DFT results

Ga2GeBr8 (space group C2/m); r2SCAN+rVV10, harmonic; lowest optical phonon at Γ (negative if imaginary) by r2SCAN 33 cm⁻¹; highest phonon at Γ without the LO shift by r2SCAN 300 cm⁻¹; lowest phonon among the waves that double the cell (negative if imaginary) by r2SCAN 12 cm⁻¹; most imaginary phonon (negative, or 0 if there is none) by r2SCAN 0 cm⁻¹; top of the phonon spectrum by r2SCAN 316 cm⁻¹; mean phonon frequency by r2SCAN 118 cm⁻¹
Au2TlBi2 (space group C2/m), (20-1) surface, slab: large; r2SCAN+rVV10; adsorption energy of S by the try's functional -0.32 eV
CuHg2AlSe4 (space group I-4), neutral Hg vacancy; r2SCAN+rVV10 with the RPA's correction; energy of a vacancy of Hg with the RPA's correction 1.30 eV
thallium vanadium oxide Tl$_{4}$V$_{2}$O$_{7}$ (space group P$\bar{3}$m1), (0001) surface; band alignment (HSE06, as a correction to r2SCAN); barrier for electrons from cubic SiC by HSE06 2.52 eV; barrier for holes from cubic SiC by HSE06 -1.30 eV; limiting barrier from cubic SiC by HSE06 at the most stable face -1.30 eV
yttrium cadmium oxide Y$_{3}$CdO (space group Pm$\bar{3}$m), (110) surface; r2SCAN+rVV10; surface energy 1.55 J/m²
titanium zinc nitride Ti$_{4}$ZnN$_{2}$ (space group Cmcm); DFT (r2SCAN); surface energy of the lowest termination of the easiest face 1.91 J/m²; work function of the lowest termination of the easiest face 3.80 eV
Li-Pd-Pt compound LiPd$_{6}$Pt (space group Fm$\bar{3}$m); DFT (r2SCAN) (remark: the magnetic order is undecided); magnetic moment 0.16 μB per atom
Fe-Ni compound Fe$_{7}$Ni$_{3}$ (space group C2/m); DFT (r2SCAN); magnetic moment 2.21 μB per atom; vs experiment: Fe0.7Ni0.3 (alloy, fcc, Fm-3m): saturation moment per atom 1.16 μB (powder, 5 K, 5 μm single-crystal particles, magnetization curve extrapolation)
tantalum cobalt silicide Ta$_{2}$Co$_{3}$Si (space group P6$_{3}$/mmc), (11$\bar{2}$3) surface; DFT (r2SCAN); surface energy 2.92 J/m²
Cu3AsSe4 (space group P-43m); DFT (r2SCAN); shear modulus 22 GPa; Young's modulus 59 GPa; vs experiment: Cu3AsSe4 (I-42m): shear modulus 25.2 GPa (298 K, ultrasound), Young's modulus 70 GPa (298 K)
YPd5Ga2 (space group I4/mmm); DFT (r2SCAN); density 9.96 g/cm³; energy above competing phases 10 meV/atom; cohesive energy 4.58 eV/atom; states at Fermi level 0.24 per eV per atom
Ca$_{8}$Y$_{7}$Bi$_{8}$AlSe$_{32}$ (space group Cm); HSEsol; theoretical band gap 1.54 eV
BaCaFeN2 (space group C2/m), (001) surface; DFT (r2SCAN); ionization energy 1.38 eV
Sn$_{2}$SiS$_{6}$ (011) (space group Ibam); r2SCAN+rVV10 (remark: the crystal distorts in a learned potential); semilocal electron affinity 4.56 eV; semilocal ionisation energy 6.55 eV
thallium magnesium chloride Tl$_{2}$MgCl$_{8}$ (space group C2/m); r2SCAN+rVV10; formation energy -1.27 eV per atom
vanadium selenide V$_{5}$Se$_{8}$ (space group C2/m); DFT (r2SCAN); magnetic moment 0.69 μB per atom
Sr$_{3}$Si$_{2}$As$_{4}$ (space group C2/c); hybrid DFT (HSE06); theoretical least direct gap 1.56 eV; theoretical band gap with spin-orbit coupling 1.54 eV; density 4.21 g/cm³; energy above competing phases -50 meV/atom
Hf$_{2}$Se$_{3}$S$_{3}$ (space group Pm); G₀W₀@r2SCAN; theoretical band gap by G0W0 1.65 eV
scandium niobium nitride Sc$_{2}$NbN$_{3}$ (space group I4/mmm); DFT (r2SCAN); bulk modulus 250 GPa
barium thorium oxide Ba$_{6}$ThO$_{8}$ (space group Fm$\bar{3}$m); DFT (r2SCAN); bulk modulus 72 GPa
lead titanium oxide PbTi$_{2}$O$_{6}$ (space group Pbcn), (310) surface; r2SCAN+rVV10; surface energy 1.29 J/m²
Ag$_{4}$(SO$_{4}$)Te (space group P2$_{1}$3); derived from HSE06, and from the study of doping limits (r2SCAN, against HSE06's band edges); span between the two doping limits 1.48 eV
magnesium zinc selenide Mg$_{4}$ZnSe$_{5}$ (space group R3m); hybrid DFT (HSE06); theoretical least direct gap 3.02 eV
Sr$_{3}$SiO$_{5}$ (space group I4/mcm); an estimate of Ce³⁺'s light (r2SCAN+U ΔSCF and a learned potential's force constants); estimated Stokes shift of Ce³⁺ 0.38 eV; estimated width of each of Ce³⁺'s two emission bands at 300 K 254 meV
Cu$_{8}$Sn$_{3}$AsS$_{12}$ (110) (space group P1); DFT (r2SCAN); surface energy 0.37 J/m²
Ag8Mg3Ga4IrF28 (space group Pm); DFT (r2SCAN); formation energy -2.34 eV per atom
neptunium nickel arsenide NpNi$_{4}$As$_{2}$ (space group P4$_{2}$/mnm); DFT (r2SCAN); theoretical band gap 0.00 eV
Ta2SiC (space group P63/mmc), no spin; DFT (r2SCAN); density 12.17 g/cm³; cohesive energy 7.62 eV/atom; states at Fermi level 0.282 per eV per atom
holmium palladium arsenide HoPdAs (space group Pnma), (210) surface; DFT (r2SCAN); adsorption energy of C by r2SCAN 3.522 eV; adsorption energy of CH3 by r2SCAN 0.97 eV; adsorption energy of C less that of CH3 by r2SCAN 2.55 eV
SrBiFeTiO$_{6}$ (space group R3); r2SCAN+U+rVV10; density 6.74 g/cm³; energy above competing phases 21 meV/atom
Zr-W-Mo compound ZrWMo (space group Imma), (121) surface; DFT (r2SCAN); work function 3.87 eV
SmTh3N4 (space group Pm-3m); DFT (r2SCAN); formation energy -1.75 eV per atom